First-principles data

Crystal; Space group; Functional; net magnetization [Bohr magnetons per atom]
Rh3H8; I4/mmm; r²SCAN; 0.00